Computed values

With rSCAN, we obtain for Ru2CoAl [P4/mmm, no. 123] (remark: doubtful: it includes the strain energy of another functional's geometry) a formation energy of -0.2 eV/atom.
Calculations on Pb3SrTa2S9 [P-3m1, no. 164] with MACE-MPA-0 (machine-learned potential) yield a formation energy of -0.7 eV/atom.